We ran DD-r2SCAN on the complex formed by a vacancy on the O sublattice and a H interstitial defect in monoclinic hafnia (#14) (O site with Hf coordination number 4 and average bond distance 2.20 Å, supercell moment 1 μB for charge 0, 0 μB for charge -1, metastable atomic arrangement for charge 0) (remark: one charge is never the lowest (negative U); one vibration describes it poorly; such barriers missed their lab check, and real ones can be far lower) and found that its height of the crossing point above the initial-state minimum in the configuration coordinate diagram, electron capture at q = 0 is 0.00 eV and its Marcus electron-capture barrier, q = 0 is 0.01 eV.
When the reaction Al(N(CH3)2)3* → Al(N(CH3)2)2* + N(CH3)2* on Al-terminated RuAl(100) precovered with 1.9 (EtCp) per nm² (1.61 nm² surface supercell) is calculated with rev-vdW-DF2 (remark: this method missed its lab check on clean surfaces' barriers; the layer rearranges into a higher form than its reference, and a lower one may exist; the layer has a lower arrangement that the search missed; the search may have missed a lower arrangement of the layer), the forward barrier E_a,fwd, referenced to the adsorbed reactant is 0.85 eV.